Computed values

HSE predicts that a tungsten substitutional on silicon in zircon (ZrSiO4) has a shortest W–O bond length, q = -1 of 1.91 angstrom, a displacement of W from the lattice site in charge state -1 of 0.00 angstrom, a shortest W–O bond length, q = -4 of 1.86 angstrom and a displacement of W from the lattice site in charge state -4 of 0.45 angstrom.